Simulation summary

At the PBEsol level, the (001) surface of silicon after addition of 1 N and 3 H (geometry 266717) shows an energy from the start of -0.32 eV.